When AlB4N4P (space group Cm) is calculated with TM (remark: doubtful), the reciprocal of the direction-averaged inverse hole effective mass is 0.342 m0.

We ran LDA on B₄P₂AsSb (space group R3m, rhombohedral) and found that its reciprocal of the direction-averaged inverse hole effective mass is 0.307 m0.